DFT results

Calculations on Al(OEt)3 adsorbed on α-cristobalite SiO2(101) with 4.9 single silanols per nm² (coverage 0.61 per nm², intact) with r2SCAN+rVV10 yield a net atoms-in-molecules (Bader) charge on the adsorbate of 0.10 e and an adsorbate-induced shift of the vacuum level of -0.18 eV. Calculations on O on N's site next to a vacancy of Si in Si2N2O (space group Cmc21) (charge -3, atom: N with 2 Si at 1.61 to 1.62 Å, 1.9 Å from the defect) with r2SCAN ΔSCF (remark: such values missed their lab check) yield a ΔBE(N 1s) vs. defect-free bulk of -4.40 eV, an initial-state N 1s binding-energy shift with respect to the pristine crystal of -4.22 eV and a final-state contribution to the N 1s core-level shift relative to the perfect crystal of -0.18 eV. With r2SCAN ΔSCF on r2SCAN+rVV10 geometries, we obtain for a Br atom (bonded to 3 Ru of the surface) of adsorbed atomic Br on 0.25 ML O(hcp)/Ru(0001)-(2×2) (coverage 0.99 per nm²) a Br 3d5/2 binding energy (referenced to the Fermi level, calibrated to one measured line) of 69.11 eV. With r2SCAN+rVV10 on rev-vdW-DF2 geometries, we obtain for an ordered monolayer of the alkyne C14H26 (R-C≡CH → RCC* + ½ H2, R = dodecyl) on bare W(110) (3.54 molecules per nm², 1 per cell) (remark: not checked against measurements) a SAM formation energy per molecule vs the unfunctionalized surface and gas-phase precursor (negative if exothermic) of -5.17 eV and a φ (uncoated substrate) of 5.02 eV. Calculations on the reaction AlH3Cl* → AlH3* + Cl* on Al/Co-terminated CoAl(110) with harmonic transition-state theory on optB88-vdW//rev-vdW-DF2 (remark: the same calculation in rev-vdW-DF2 missed its lab check on barriers) yield a log10 of the forward rate constant in s⁻¹ at 200 °C of 11.3, a log10 of the forward rate constant in s⁻¹ at 300 °C of 11.5, a log10 of the forward rate constant in s⁻¹ at 400 °C of 11.7 and a log10 of the reverse rate constant in s⁻¹ at 300 °C, per site at unit coverages of 10.5. Calculations on CHCHC* dissociation to CCHC* + H* on CN/Rh(111) with 2.0 CN species/nm² (1.01 nm² cell) with r2SCAN+rVV10//rev-vdW-DF2 (remark: the same calculation in rev-vdW-DF2 missed its lab check on clean surfaces' barriers; the slab's lower magnetic state isn't used) yield a reaction barrier measured from the adsorbed reactant of 0.84 eV, a reverse activation barrier from the separately adsorbed products of 0.44 eV and a transition-state destabilisation relative to the clean surface, both energies referenced to the gas (positive = less stable) of 0.10 eV. With DFT-LDA, we obtain for a perovskite cell of 4 SrTiO₃ units with 3 of its strontium atoms replaced by barium (lowest arrangement found, (001) film at +3% biaxial strain, space group Pmm2) (remark: not checked against measurements; for one orientation of the dopants) a strain energy relative to the unstrained cell of 63.4 meV per formula unit and an average in-plane stress σ_avg (> 0 for tension) of 5.2 GPa. Calculations on the F–H complex (F_O–Hᵢ) in monoclinic HfO₂ (on the O site with 3 Hf neighbours at a mean 2.08 Å, net spin 0 μB at charge 0 and 1 μB at charge -1) with DD-r2SCAN (remark: one charge is never the lowest (negative U); such values missed their lab check) yield a vertical excitation energy from the defect level to the CBM, initial charge state -1 of 1.53 eV. With rev-vdW-DF2//r2SCAN+rVV10, we obtain for the reaction AsH3(g) → AsH2* + H* (dissociative adsorption) at the two atoms of one dimer (bare Ge and bare Ge) on bare silicon (001) wafer surface, 2×1 reconstructed (2.36 nm² cell) (remark: not checked against measurements) an overall reaction energy, from the separated reactants to the product of -1.54 eV. Calculations on trimethylamine adsorbed on bare TiN(100) (1.16 nm² cell) with r2SCAN+rVV10 yield a dipole moment change per cell upon adsorption (positive end outward = positive) of 0.36 e Å, a work-function shift on adsorption of -0.57 eV, a zero-point energy correction to the adsorption energy of 0.06 eV and a harmonic entropy change of adsorption, ΔS_ads(250 °C, 1 bar) of -165 J/(mol K). Calculations on P_In defect near the interface between Al₂O₃ and In-terminated InP(001) (0.9 Å into the InP from interface 1, the upper cation-terminated (001) face of InP against Al2O3, at a site bonded to 3 O + 2 P, Fermi level at the VBM of InP, against black P and tetragonal In) with r2SCAN meta-GGA (remark: one site in one model; not checked against measurements) yield a defect formation energy in charge state 0 of 2.28 eV and a defect formation energy in charge state -1 of 3.71 eV. With LAK on r2SCAN geometries, we obtain for an In atom (bonded to 5 O; to 6 O without the defect; 3.44 Å from the defect) at an O vacancy (charge +2; the missing O was bonded to 1 In, 1 Ga and 1 Zn; nearest metals Zn at 2.4 Å, Ga at 2.7 Å, In at 2.8 Å, Zn at 3.2 Å and Zn at 3.3 Å) in amorphous In-Ga-Zn-O (In:Ga:Zn = 5:1:6) (remark: such values missed their lab check, which had only other elements; a learned potential made the glass; the sign means little, as η is near 1) a ¹¹⁵In NMR quadrupolar coupling parameter C_Q of -201 MHz. Calculations on the band of the Hf-Cl stretch of Cl bonded to Hf (mixed with the motion of the slab's own bonds; the higher in wavenumber of 2 such; one mode per cell) at the reacting site after the step N-H* + HfCl4 → N-HfCl3* + HCl on Si(100)-(2×1) with coadsorbed NH₂ and H (one pair per dimer, all NH₂ along one edge of the dimer row) (1.2 nm² cell) with r2SCAN+rVV10 (remark: the product may have lower forms; less sure, as it couples to atoms that were held) yield a vibrational frequency in the harmonic approximation of 382 cm-1 and an ω_harm (D in place of H) of 376 cm-1. Calculations on the gas-phase dissociative ionization e⁻ + ZrCpBr2 → ZrCpBr⁺ + Br + 2 e⁻ with ωB97M-V//ωB97X-D3(BJ) (remark: not checked against measurements) yield a thermochemical onset at 0 K of 10.66 eV. Calculations on the gas-phase dissociation Mo(NtBu)(NH2)⁻ → Mo(NH2) + NtBu⁻ with ωB97M-V//ωB97X-D3(BJ) (remark: not checked against measurements; a structure keeps a stray imaginary mode) yield a D(0 K) of 5.17 eV. With r2SCAN meta-GGA, we obtain for the F–vacancy complex (F_O–V_Zn) in zincite (OZn) (charge -1) a mean Bader charge per atom for 3 Zn atoms lying 2.5 Å from the defect center of 1.30 e, a mean Bader charge per atom for 2 O atoms lying 2.7 Å from the defect center of -1.24 e, a Bader charge of one O atom 2.8 Å from the defect center of -1.25 e, a mean Bader charge per atom for 3 Zn atoms lying 3.4 Å from the defect center of 1.27 e, a mean Bader charge per atom for 2 O atoms lying 3.7 Å from the defect center of -1.28 e and a mean Bader charge per atom for 2 Zn atoms lying 3.9 Å from the defect center of 1.28 e. With LAK on r2SCAN geometries, we obtain for a Ga atom (with a share of the trapped electrons; neighbours O at 1.85, 1.91 and 1.95 Å; nearest metal Ga at 2.37 Å; 1.92 Å from the defect) at an O vacancy (charge 0; the missing O was bonded to 3 Ga; nearest metals Ga at 1.7 Å, Ga at 1.9 Å, Ga at 2.4 Å, Ga at 2.8 Å and Zn at 3.3 Å) in amorphous InGaZnO4 (cooled at 3 K/ps) (remark: such values missed their lab check; a learned potential made the glass) a ⁷¹Ga quadrupole coupling C_Q (eQV_zz/h) of -34.7 MHz and a quadrupolar asymmetry parameter ηQ of 0.23. Calculations on monoclinic (P21/c) Hf0.5Zr0.5O2 (clamped to the polar phase's (001) plane at +3% biaxial strain, in its own lowest orientation, one quasi-random Hf16Zr16O64 cell) with GGA-PBEsol (remark: not checked against measurements) yield a calculated band-gap energy of 3.74 eV. With HSE06-D3(BJ)//r2SCAN+rVV10, we obtain for the reaction BH3(g) → BH2* + H* (dissociative adsorption; BH2 goes to the Sb atom and H to the Si atom) at the two atoms of one dimer (bare Si and bare Sb) on bare silicon (001) wafer surface, 2×1 reconstructed (2.36 nm² cell) (remark: r2SCAN+rVV10 missed its lab check on barriers; a higher saddle may lie on the way) a transition state energy with respect to the isolated reactants of -0.58 eV. With PBE0-D3(BJ)//ωB97X-D3(BJ), we obtain for the gas-phase dissociative electron attachment e⁻ + ZrCl3I → ZrCl2I + Cl⁻ (remark: not checked against measurements) a thermochemical onset at 0 K of 1.33 eV. With ωB97X-D3(BJ), we obtain for gaseous NiCp(OH)⁺ (doublet, cation of: (cyclopentadienyl)(hydroxo)nickel) a shortest central atom–ligand distance d(Ni–C) of 2.017 angstrom, a longest Ni–C distance from the central atom to a ligand of 2.156 angstrom, a Ni–O interatomic distance of 1.684 angstrom and an angle subtended at Ni by the cyclopentadienyl ring centre and the O atom of 152 deg. Calculations on C on O's site in monoclinic ZrO2 (space group P21/c) (charge +3, at a 3-fold site of O, C1 symmetry, local vibrational mode: the 2nd highest of 2, mainly a stretch of O-C) with r2SCAN meta-GGA (remark: its lab check passed, but had no case like this) yield a ¹²C→¹³C isotope shift of the harmonic frequency for the defect's C atom of -23.9 cm-1 and a change in harmonic vibrational frequency on ¹⁸O labelling of one ¹⁶O lying 1.40 Å from the C of the defect of -15.0 cm-1. Calculations on the gas-phase dissociative electron attachment e⁻ + ReO2Cl → ReO2⁻ + Cl with r2SCAN-D4//ωB97X-D3(BJ) (remark: not checked against measurements) yield a thermochemical onset at 0 K of 2.52 eV. Calculations on an O vacancy (charge +1; the missing O was bonded to 2 Ga and 1 Zn; nearest metals Ga at 1.7 Å, Ga at 1.8 Å, Zn at 2.2 Å, Zn at 3.0 Å and Ga at 3.0 Å) in amorphous gallium zinc oxide with an atomic Ga:Zn ratio of 2:1 with LAK on r2SCAN geometries (remark: not checked against measurements; a learned potential made the glass; this form is never the stable one in HSE06) yield an rms width of the whole ESR spectrum from In, Ga and H hyperfine coupling of 62.1 mT, an RMS field spread σB of the whole In, Ga and H EPR hyperfine pattern about its center of gravity (largest single-nucleus contribution excluded) of 15.6 mT and a spin participation number divided by the number of atoms in the cell (N ≈ 170) of 0.048.